Relaxed structures from a DFT study of these cases, among others:
- the reaction NH2(surface) + HCl(g) → Cl(surface) + NH3(g) on β-Si3N4(0001) with 6.0 NH2 and 6.0 NH per nm², after replacing 0.7 NH2 per nm² by Cl
- the reaction NH2(surface) + 1/2 Cl2(g) → Cl(surface) + 1/2 N2(g) + H2(g) on β-Si3N4(0001) with 6.0 NH2 and 6.0 NH per nm², after replacing 0.7 NH2 per nm² by Cl
- the reaction NH2(surface) + HCl(g) → Cl(surface) + NH3(g) on β-Si3N4(0001) with 6.0 NH2 and 6.0 NH per nm², after replacing 2.0 NH2 per nm² by Cl
- the reaction NH2(surface) + 1/2 Cl2(g) → Cl(surface) + 1/2 N2(g) + H2(g) on β-Si3N4(0001) with 6.0 NH2 and 6.0 NH per nm², after replacing 2.0 NH2 per nm² by Cl
- the reaction NH2(surface) + HCl(g) → Cl(surface) + NH3(g) on β-Si3N4(0001) with 6.0 NH2 and 6.0 NH per nm², after replacing 4.0 NH2 per nm² by Cl
- the reaction NH2(surface) + 1/2 Cl2(g) → Cl(surface) + 1/2 N2(g) + H2(g) on β-Si3N4(0001) with 6.0 NH2 and 6.0 NH per nm², after replacing 4.0 NH2 per nm² by Cl
- the reaction NH2(surface) + HCl(g) → Cl(surface) + NH3(g) on β-Si3N4(0001) with 6.0 NH2 and 6.0 NH per nm², after replacing 6.0 NH2 per nm² by Cl
- the reaction NH2(surface) + 1/2 Cl2(g) → Cl(surface) + 1/2 N2(g) + H2(g) on β-Si3N4(0001) with 6.0 NH2 and 6.0 NH per nm², after replacing 6.0 NH2 per nm² by Cl

They can include metastable forms and reference structures, such as a clean host or a free molecule. Learned potentials proposed many of the starting structures, and made any amorphous part.

The surface at one coverage (ClH43N68Si45), relaxed in r2SCAN+rVV10 with the first 60 atoms held:
157
Lattice="13.1581 0 0 -6.5791 11.3953 0 0 0 29" pbc="T T F"
H 10.907 0.976 2
H 6.859 1.361 2
H 1.971 1.461 2
H 4.328 4.775 2
H 0.28 5.159 2
H 8.55 5.26 2
H -2.251 8.573 2
H 6.859 8.958 2
H 1.971 9.058 2
H 4.546 1.866 2.36
H -0.657 2.727 2.36
H 9.269 3.005 2.359
H -2.033 5.664 2.36
H 5.922 6.525 2.36
H 2.689 6.803 2.359
H 4.546 9.463 2.36
H -0.657 10.323 2.36
H -3.89 10.602 2.359
N 8.772 0 3.197
Si 10.487 0.212 3.197
Si 7.731 1.379 3.197
Si 1.52 2.207 3.197
N -0.203 2.392 3.197
N 4.609 2.426 3.197
N 8.752 2.779 3.197
N 2.193 3.798 3.197
Si 3.908 4.011 3.197
Si 1.152 5.177 3.197
Si 8.099 6.006 3.197
N -1.97 6.225 3.197
N 6.376 6.191 3.197
N 2.173 6.577 3.197
N -4.386 7.597 3.197
Si -2.672 7.809 3.197
Si 7.731 8.975 3.197
Si 1.52 9.804 3.197
N -0.203 9.989 3.197
N 4.609 10.023 3.197
N -4.406 10.375 3.197
N 4.386 0 4.649
N 10.985 1.02 4.649
N 1.97 1.372 4.649
N 6.783 1.406 4.649
Si 5.059 1.591 4.649
Si -1.152 2.42 4.649
Si 9.251 3.586 4.649
N -2.193 3.799 4.649
N 4.406 4.818 4.649
N 0.203 5.205 4.649
N 8.549 5.171 4.649
Si -1.52 5.389 4.649
Si 5.427 6.218 4.649
Si 2.672 7.384 4.649
N 4.386 7.597 4.649
N -2.173 8.617 4.649
N 1.97 8.969 4.649
N 6.782 9.003 4.649
Si 5.059 9.188 4.649
Si -1.152 10.017 4.649
Si -3.908 11.183 4.649
N 8.773 0 6.129
Si 10.493 0.2 6.103
Si 7.737 1.388 6.102
Si 1.505 2.208 6.102
N -0.22 2.392 6.096
N 4.618 2.413 6.095
N 8.754 2.796 6.094
N 2.193 3.798 6.13
Si 3.914 3.997 6.102
Si 1.16 5.188 6.101
Si 8.087 6.009 6.098
N -1.964 6.212 6.096
N 6.361 6.186 6.098
N 2.181 6.591 6.095
N -4.387 7.598 6.127
Si -2.665 7.8 6.101
Si 7.737 8.99 6.101
Si 1.506 9.805 6.102
N -0.219 9.987 6.095
N 4.616 10.009 6.094
N -4.399 10.391 6.096
N 4.385 -0.001 7.649
N 10.989 1.002 7.556
N 1.952 1.379 7.557
N 6.792 1.405 7.552
Si 5.076 1.586 7.556
Si -1.165 2.405 7.558
Si 9.247 3.593 7.558
N -2.193 3.799 7.65
N 4.409 4.8 7.558
N 0.217 5.215 7.556
N 8.541 5.179 7.564
Si -1.502 5.383 7.553
Si 5.409 6.204 7.555
Si 2.666 7.401 7.557
N -2.17 8.602 7.554
N 1.951 8.973 7.557
N 6.792 9.019 7.553
Si 5.072 9.188 7.558
Si -1.162 10.006 7.558
Si -3.913 11.202 7.557
N 4.386 7.597 7.65
N -0.156 2.417 8.938
N 4.565 2.454 8.935
N 8.741 2.714 8.917
N 6.416 6.216 8.944
N -2.012 6.26 8.931
N 2.173 6.524 8.937
N -0.161 10.008 8.943
N 4.564 10.055 8.937
N -4.414 10.331 8.941
Si 10.471 0.233 9.025
Si 7.718 1.359 9.02
Si 1.538 2.208 9.023
Si 3.899 4.024 9.024
Si 1.146 5.161 9.019
Si 8.1 6.046 8.984
Si -2.68 7.831 9.018
Si 7.715 8.973 9.018
Si 1.536 9.802 9.023
N -4.387 7.609 9.147
N 2.192 3.798 9.186
N 2.189 11.391 9.184
H 4.178 1.821 9.633
H -0.516 3.064 9.636
H 2.926 6.486 9.623
H 6.072 6.884 9.634
H 4.158 9.423 9.626
H -3.665 10.293 9.632
H -0.498 10.688 9.625
H 9.396 2.79 9.688
H -2.256 5.638 9.694
N 10.919 1.12 10.436
N 6.719 1.288 10.43
N 2.095 1.38 10.433
N 4.34 4.923 10.432
N 0.151 5.107 10.437
N -2.26 8.714 10.438
N 6.727 8.87 10.427
N 2.1 8.971 10.429
H 1.775 0.435 10.583
H 11.9 1.296 10.595
H 6.101 2.073 10.581
H 5.323 5.088 10.597
H -0.426 5.912 10.631
H 1.787 8.022 10.573
H -1.287 8.935 10.587
H 6.064 9.609 10.607
Cl 8.594 5.122 10.812
H 10.449 0.84 11.285
H 7.237 1.079 11.273
H 2.06 1.923 11.284
H 3.88 4.617 11.279
H 0.648 4.819 11.269
H -2.707 8.388 11.284
H 7.202 8.571 11.267
H 2.054 9.511 11.282

The surface at one coverage (Cl3H39N66Si45), relaxed in r2SCAN+rVV10 with the first 60 atoms held:
153
Lattice="13.1581 0 0 -6.5791 11.3953 0 0 0 29" pbc="T T F"
H 10.907 0.976 2
H 6.859 1.361 2
H 1.971 1.461 2
H 4.328 4.775 2
H 0.28 5.159 2
H 8.55 5.26 2
H -2.251 8.573 2
H 6.859 8.958 2
H 1.971 9.058 2
H 4.546 1.866 2.36
H -0.657 2.727 2.36
H 9.269 3.005 2.359
H -2.033 5.664 2.36
H 5.922 6.525 2.36
H 2.689 6.803 2.359
H 4.546 9.463 2.36
H -0.657 10.323 2.36
H -3.89 10.602 2.359
N 8.772 0 3.197
Si 10.487 0.212 3.197
Si 7.731 1.379 3.197
Si 1.52 2.207 3.197
N -0.203 2.392 3.197
N 4.609 2.426 3.197
N 8.752 2.779 3.197
N 2.193 3.798 3.197
Si 3.908 4.011 3.197
Si 1.152 5.177 3.197
Si 8.099 6.006 3.197
N -1.97 6.225 3.197
N 6.376 6.191 3.197
N 2.173 6.577 3.197
N -4.386 7.597 3.197
Si -2.672 7.809 3.197
Si 7.731 8.975 3.197
Si 1.52 9.804 3.197
N -0.203 9.989 3.197
N 4.609 10.023 3.197
N -4.406 10.375 3.197
N 4.386 0 4.649
N 10.985 1.02 4.649
N 1.97 1.372 4.649
N 6.783 1.406 4.649
Si 5.059 1.591 4.649
Si -1.152 2.42 4.649
Si 9.251 3.586 4.649
N -2.193 3.799 4.649
N 4.406 4.818 4.649
N 0.203 5.205 4.649
N 8.549 5.171 4.649
Si -1.52 5.389 4.649
Si 5.427 6.218 4.649
Si 2.672 7.384 4.649
N 4.386 7.597 4.649
N -2.173 8.617 4.649
N 1.97 8.969 4.649
N 6.782 9.003 4.649
Si 5.059 9.188 4.649
Si -1.152 10.017 4.649
Si -3.908 11.183 4.649
N 8.774 0.002 6.121
Si 10.496 0.2 6.102
Si 7.74 1.386 6.098
Si 1.509 2.211 6.098
N -0.217 2.392 6.097
N 4.618 2.416 6.097
N 8.759 2.79 6.097
N 2.19 3.799 6.121
Si 3.91 4.004 6.1
Si 1.158 5.192 6.102
Si 8.083 6.004 6.102
N -1.963 6.213 6.097
N 6.36 6.187 6.094
N 2.178 6.593 6.094
N -4.386 7.594 6.121
Si -2.67 7.798 6.098
Si 7.735 8.981 6.1
Si 1.512 9.805 6.1
N -0.217 9.986 6.097
N 4.62 10.011 6.094
N -4.402 10.389 6.097
N 4.39 4.817 7.545
N 1.976 8.983 7.546
N 6.792 8.99 7.545
N 4.386 0 7.642
N 10.998 1.002 7.554
N 1.966 1.384 7.563
N 6.795 1.405 7.563
Si 5.069 1.589 7.558
Si -1.162 2.407 7.557
Si 9.245 3.602 7.557
N 0.212 5.224 7.553
N 8.528 5.168 7.554
Si -1.503 5.387 7.557
Si 5.412 6.207 7.555
Si 2.669 7.404 7.555
N 4.386 7.597 7.647
N -2.181 8.607 7.563
Si 5.077 9.18 7.555
Si -1.159 10.01 7.558
Si -3.91 11.192 7.558
N -2.193 3.799 7.654
N -0.155 2.416 8.944
N 4.558 2.478 8.913
N 8.749 2.725 8.943
N 6.409 6.19 8.941
N -2.014 6.255 8.943
N 2.156 6.549 8.941
N -0.133 10.007 8.913
N 4.594 10.052 8.941
N -4.425 10.305 8.912
Si 10.503 0.224 9.023
Si 7.767 1.341 8.984
Si 1.534 2.258 8.984
Si 3.899 4.044 9.017
Si 1.134 5.186 9.023
Si 8.1 5.985 9.023
Si -2.722 7.796 8.984
Si 7.707 8.951 9.017
Si 1.553 9.795 9.017
N 2.189 3.825 9.137
N 8.751 7.58 9.137
N 2.218 11.385 9.138
H 9.493 2.699 9.64
H -0.505 3.075 9.639
H -2.404 5.623 9.641
H 2.891 6.53 9.646
H 6.058 6.837 9.646
H 4.212 9.425 9.647
H 4.561 1.945 9.772
H -0.595 10.278 9.771
H -3.961 10.571 9.771
N 10.907 1.129 10.431
N 4.313 4.914 10.443
N 0.148 5.082 10.432
N 8.681 5.184 10.432
N 6.746 8.876 10.443
N 2.098 9.002 10.444
H 11.88 1.294 10.641
H 8.335 4.261 10.646
H 5.295 5.062 10.627
H -0.476 5.847 10.645
H 1.732 8.08 10.63
H 6.129 9.654 10.625
Cl 2.023 1.337 10.811
Cl 6.725 1.378 10.811
Cl -2.169 8.68 10.811
H 10.388 0.878 11.262
H 3.841 4.575 11.271
H 0.627 4.757 11.26
H 8.726 5.762 11.261
H 7.276 8.639 11.271
H 2.041 9.583 11.271

The surface at one coverage (Cl6H33N63Si45), relaxed in r2SCAN+rVV10 with the first 60 atoms held:
147
Lattice="13.1581 0 0 -6.5791 11.3953 0 0 0 29" pbc="T T F"
H 10.907 0.976 2
H 6.859 1.361 2
H 1.971 1.461 2
H 4.328 4.775 2
H 0.28 5.159 2
H 8.55 5.26 2
H -2.251 8.573 2
H 6.859 8.958 2
H 1.971 9.058 2
H 4.546 1.866 2.36
H -0.657 2.727 2.36
H 9.269 3.005 2.359
H -2.033 5.664 2.36
H 5.922 6.525 2.36
H 2.689 6.803 2.359
H 4.546 9.463 2.36
H -0.657 10.323 2.36
H -3.89 10.602 2.359
N 8.772 0 3.197
Si 10.487 0.212 3.197
Si 7.731 1.379 3.197
Si 1.52 2.207 3.197
N -0.203 2.392 3.197
N 4.609 2.426 3.197
N 8.752 2.779 3.197
N 2.193 3.798 3.197
Si 3.908 4.011 3.197
Si 1.152 5.177 3.197
Si 8.099 6.006 3.197
N -1.97 6.225 3.197
N 6.376 6.191 3.197
N 2.173 6.577 3.197
N -4.386 7.597 3.197
Si -2.672 7.809 3.197
Si 7.731 8.975 3.197
Si 1.52 9.804 3.197
N -0.203 9.989 3.197
N 4.609 10.023 3.197
N -4.406 10.375 3.197
N 4.386 0 4.649
N 10.985 1.02 4.649
N 1.97 1.372 4.649
N 6.783 1.406 4.649
Si 5.059 1.591 4.649
Si -1.152 2.42 4.649
Si 9.251 3.586 4.649
N -2.193 3.799 4.649
N 4.406 4.818 4.649
N 0.203 5.205 4.649
N 8.549 5.171 4.649
Si -1.52 5.389 4.649
Si 5.427 6.218 4.649
Si 2.672 7.384 4.649
N 4.386 7.597 4.649
N -2.173 8.617 4.649
N 1.97 8.969 4.649
N 6.782 9.003 4.649
Si 5.059 9.188 4.649
Si -1.152 10.017 4.649
Si -3.908 11.183 4.649
N 8.771 0.003 6.112
Si 10.492 0.205 6.1
Si 7.738 1.39 6.099
Si 1.507 2.208 6.099
N -0.217 2.389 6.096
N 4.616 2.417 6.099
N 8.756 2.792 6.096
N 2.191 3.796 6.112
Si 3.906 4.003 6.097
Si 1.156 5.186 6.1
Si 8.089 6.005 6.1
N -1.961 6.215 6.096
N 6.362 6.185 6.095
N 2.175 6.591 6.095
N -4.383 7.596 6.112
Si -2.666 7.797 6.099
Si 7.738 8.978 6.097
Si 1.514 9.809 6.097
N -0.215 9.988 6.1
N 4.62 10.014 6.095
N -4.401 10.386 6.1
N 10.978 1.018 7.543
N 0.209 5.199 7.543
N 8.551 5.178 7.543
N 1.96 1.375 7.562
N 6.79 1.414 7.562
Si 5.069 1.592 7.562
Si -1.167 2.408 7.555
Si 9.248 3.606 7.555
N -2.193 3.798 7.649
N 4.379 4.823 7.552
Si -1.501 5.382 7.555
Si 5.416 6.211 7.555
Si 2.67 7.398 7.555
N 4.386 7.597 7.64
N -2.171 8.606 7.562
N 1.987 8.99 7.552
N 6.792 8.978 7.552
Si 5.071 9.182 7.555
Si -1.156 10.008 7.562
Si -3.913 11.19 7.562
N 4.386 0 7.656
N -0.171 2.393 8.946
N 4.557 2.483 8.923
N 8.738 2.75 8.946
N 6.434 6.186 8.913
N -1.987 6.252 8.946
N 2.14 6.529 8.913
N -0.128 10.006 8.923
N 4.584 10.076 8.913
N -4.428 10.302 8.923
Si 10.504 0.243 9.021
Si 7.756 1.37 8.991
Si 1.514 2.234 8.991
Si 3.857 4.022 8.987
Si 1.117 5.177 9.021
Si 8.116 5.976 9.021
Si -2.692 7.791 8.991
Si 7.747 8.926 8.987
Si 1.554 9.842 8.987
N 8.793 0.019 9.096
N 2.167 3.807 9.096
N 8.778 7.57 9.096
H 9.461 2.75 9.664
H -0.533 3.02 9.664
H -2.349 5.625 9.664
H 4.527 1.945 9.78
H 5.971 6.445 9.775
H 2.596 6.8 9.775
H 4.59 9.546 9.775
H -0.579 10.301 9.78
H -3.948 10.545 9.78
N 10.889 1.112 10.45
N 0.172 5.076 10.45
N 8.676 5.207 10.45
H 11.861 1.208 10.704
H 8.273 4.317 10.704
H -0.398 5.87 10.703
Cl 2.025 1.333 10.801
Cl 6.721 1.378 10.801
Cl 4.379 4.896 10.804
Cl -2.167 8.684 10.801
Cl 6.729 8.941 10.804
Cl 2.051 8.953 10.804
H 10.339 0.832 11.252
H 0.689 4.741 11.252
H 8.709 5.824 11.252

The surface at one coverage (Cl9H27N60Si45), relaxed in r2SCAN+rVV10 with the first 60 atoms held:
141
Lattice="13.1581 0 0 -6.5791 11.3953 0 0 0 29" pbc="T T F"
H 10.907 0.976 2
H 6.859 1.361 2
H 1.971 1.461 2
H 4.328 4.775 2
H 0.28 5.159 2
H 8.55 5.26 2
H -2.251 8.573 2
H 6.859 8.958 2
H 1.971 9.058 2
H 4.546 1.866 2.36
H -0.657 2.727 2.36
H 9.269 3.005 2.359
H -2.033 5.664 2.36
H 5.922 6.525 2.36
H 2.689 6.803 2.359
H 4.546 9.463 2.36
H -0.657 10.323 2.36
H -3.89 10.602 2.359
N 8.772 0 3.197
Si 10.487 0.212 3.197
Si 7.731 1.379 3.197
Si 1.52 2.207 3.197
N -0.203 2.392 3.197
N 4.609 2.426 3.197
N 8.752 2.779 3.197
N 2.193 3.798 3.197
Si 3.908 4.011 3.197
Si 1.152 5.177 3.197
Si 8.099 6.006 3.197
N -1.97 6.225 3.197
N 6.376 6.191 3.197
N 2.173 6.577 3.197
N -4.386 7.597 3.197
Si -2.672 7.809 3.197
Si 7.731 8.975 3.197
Si 1.52 9.804 3.197
N -0.203 9.989 3.197
N 4.609 10.023 3.197
N -4.406 10.375 3.197
N 4.386 0 4.649
N 10.985 1.02 4.649
N 1.97 1.372 4.649
N 6.783 1.406 4.649
Si 5.059 1.591 4.649
Si -1.152 2.42 4.649
Si 9.251 3.586 4.649
N -2.193 3.799 4.649
N 4.406 4.818 4.649
N 0.203 5.205 4.649
N 8.549 5.171 4.649
Si -1.52 5.389 4.649
Si 5.427 6.218 4.649
Si 2.672 7.384 4.649
N 4.386 7.597 4.649
N -2.173 8.617 4.649
N 1.97 8.969 4.649
N 6.782 9.003 4.649
Si 5.059 9.188 4.649
Si -1.152 10.017 4.649
Si -3.908 11.183 4.649
N 8.772 0 6.105
Si 10.488 0.206 6.098
Si 7.735 1.383 6.098
Si 1.513 2.209 6.098
N -0.214 2.388 6.098
N 4.618 2.419 6.098
N 8.754 2.79 6.098
N 2.193 3.798 6.105
Si 3.909 4.005 6.098
Si 1.156 5.182 6.098
Si 8.092 6.007 6.098
N -1.961 6.218 6.098
N 6.365 6.186 6.098
N 2.175 6.589 6.098
N -4.386 7.597 6.105
Si -2.67 7.803 6.098
Si 7.736 8.98 6.098
Si 1.513 9.806 6.098
N -0.214 9.985 6.098
N 4.618 10.016 6.098
N -4.404 10.387 6.098
N 4.386 0 7.647
N 10.967 1.027 7.55
N 1.985 1.384 7.55
N 6.785 1.388 7.55
Si 5.069 1.588 7.558
Si -1.159 2.413 7.557
Si 9.249 3.596 7.557
N -2.193 3.798 7.647
N 4.388 4.825 7.55
N 0.206 5.186 7.55
N 8.564 5.183 7.55
Si -1.51 5.386 7.557
Si 5.42 6.211 7.557
Si 2.67 7.395 7.557
N 4.386 7.597 7.647
N -2.191 8.623 7.55
N 1.985 8.981 7.55
N 6.786 8.985 7.55
Si 5.069 9.185 7.558
Si -1.16 10.01 7.557
Si -3.909 11.193 7.557
N -0.141 2.39 8.922
N 4.58 2.482 8.922
N 8.719 2.725 8.922
N 6.438 6.189 8.922
N -1.999 6.28 8.922
N 2.14 6.524 8.922
N -0.141 9.987 8.922
N 4.58 10.078 8.922
N -4.439 10.322 8.922
Si 10.465 0.221 8.992
Si 7.735 1.355 8.992
Si 1.538 2.222 8.992
Si 3.886 4.019 8.992
Si 1.156 5.154 8.992
Si 8.117 6.021 8.992
Si -2.693 7.818 8.992
Si 7.735 8.952 8.992
Si 1.538 9.819 8.992
N 8.772 0 9.058
N 2.193 3.798 9.058
N -4.386 7.597 9.058
H 4.588 1.956 9.787
H -0.598 2.652 9.786
H 9.174 2.992 9.786
H -1.991 5.755 9.787
H 5.981 6.451 9.786
H 2.594 6.79 9.786
H 4.587 9.553 9.787
H -0.598 10.248 9.786
H -3.984 10.588 9.786
Cl 10.965 1.101 10.796
Cl 2.05 1.35 10.796
Cl 6.723 1.348 10.796
Cl 4.386 4.899 10.796
Cl 0.144 5.146 10.796
Cl 8.629 5.148 10.796
Cl -2.193 8.698 10.796
Cl 2.05 8.946 10.796
Cl 6.723 8.945 10.796
